B1 MgO, N-Al pair (NO–AlMg), in its lowest form at each charge | DD-r2SCAN (remark: the supercell may bias an open shell's anisotropy; not checked against measurements) | biaxial strain coefficient of the defect formation energy ((001) plane, tensile positive), lowest value over all orientations, charge state +1, Fermi energy at the valence-band edge 4 meV/% | largest (most positive) strain derivative of the formation energy among defect orientations, (001) biaxial tension, charge state +1, Fermi level at the valence band maximum 12 meV/% | rate of change of the formation energy with uniaxial-stress tensile strain along [110], q = +1, Fermi energy at the valence band edge, lowest value over orientations -31 meV/% | strain coefficient of the formation energy (tension positive) for uniaxial loading along [110] with free lateral relaxation, most positive over orientations, charge +1, Fermi level at E_V 35 meV/%
monoclinic HfO2 (P21/c), Nb on Hf's site next to S on O's site, in its lowest form at each charge | DD-r2SCAN (remark: the supercell may bias an open shell's anisotropy; not checked against measurements) | slope of the defect formation energy versus biaxial strain in the (001) plane (tensile positive) for charge state 0 -254 meV/% | strain derivative of the defect formation energy under uniaxial tension along [100], charge state 0 -10 meV/%
monoclinic ZrO2 (P21/c), Nb-Ga pair (NbZr–GaZr), in its lowest form at each charge | hybrid DFT (HSE06) (remark: the supercell may bias an open shell's anisotropy; not checked against measurements) | dΔE_f/dε for (001) in-plane biaxial strain (positive in tension), q = -1, ε_F = 0 at the VBM 128 meV/% | rate of change of formation energy with axial tensile strain, stress applied along [100] only, charge -1, electron chemical potential at the valence band maximum 1 meV/%
bixbyite In2O3 (Ia-3), Mo on In's site next to interstitial F, in its lowest form at each charge | DD-r2SCAN (remark: the supercell may bias an open shell's anisotropy; not checked against measurements) | biaxial strain coefficient of the defect formation energy ((001) plane, tensile positive), lowest value over all orientations, charge state +1, Fermi energy at the valence-band edge -36 meV/% | largest (most positive) strain derivative of the formation energy among defect orientations, (001) biaxial tension, charge state +1, Fermi level at the valence band maximum 1 meV/% | rate of change of the formation energy with uniaxial-stress tensile strain along [110], q = +1, Fermi energy at the valence band edge, lowest value over orientations -46 meV/% | strain coefficient of the formation energy (tension positive) for uniaxial loading along [110] with free lateral relaxation, most positive over orientations, charge +1, Fermi level at E_V 21 meV/%
β-Si3N4, Mg-B pair (MgSi–BSi), in its lowest form at each charge | DD-r2SCAN (remark: the supercell may bias an open shell's anisotropy; not checked against measurements) | slope of the defect formation energy versus biaxial strain in the (001) plane (tensile positive) for charge state 0 -331 meV/% | strain derivative of the defect formation energy for uniaxial stress along [100] (tensile strain positive), charge state 0, minimum over defect orientations -140 meV/% | dE_f/dε for uniaxial stress ∥ [100] (ε > 0 in tension, q = 0, max. over orientations) -24 meV/%
rhombohedral LaAlO3, Ca-Ca pair (CaLa–CaLa), in its lowest form at each charge | hybrid DFT (HSE06) (remark: rough, as the host's stress is far from linear; the supercell may bias an open shell's anisotropy; not checked against measurements) | dΔE_f/dε for (001) in-plane biaxial strain (positive in tension), q = -1, ε_F = 0 at the VBM 81 meV/% | rate of change of the formation energy with uniaxial-stress tensile strain along [100], q = -1, Fermi energy at the valence band edge, lowest value over orientations -37 meV/% | strain coefficient of the formation energy (tension positive) for uniaxial loading along [100] with free lateral relaxation, most positive over orientations, charge -1, Fermi level at E_V 56 meV/%
HfSiO4 (I41/amd), La on Hf's site next to interstitial H, in its lowest form at each charge | DD-r2SCAN (remark: the supercell may bias an open shell's anisotropy; not checked against measurements) | dΔE_f/dε for (001) in-plane biaxial strain (positive in tension), q = +2, ε_F = 0 at the VBM -309 meV/% | rate of change of the formation energy with uniaxial-stress tensile strain along [100], q = +2, Fermi energy at the valence band edge, lowest value over orientations -163 meV/% | strain coefficient of the formation energy (tension positive) for uniaxial loading along [100] with free lateral relaxation, most positive over orientations, charge +2, Fermi level at E_V -130 meV/%
beta-Ga2O3, N-Ge pair (NO–GeGa), in its lowest form at each charge | DD-r2SCAN (remark: the supercell may bias an open shell's anisotropy; not checked against measurements) | dΔE_f/dε for (001) in-plane biaxial strain (positive in tension), q = +1, ε_F = 0 at the VBM -47 meV/% | rate of change of formation energy with axial tensile strain, stress applied along [100] only, charge +1, electron chemical potential at the valence band maximum -15 meV/%